Simulation summary

According to PBEsol, Li1 Pd1 (P-6m2) (remark: without LO-TO splitting) has a highest optical phonon frequency at Γ of 417 cm⁻¹.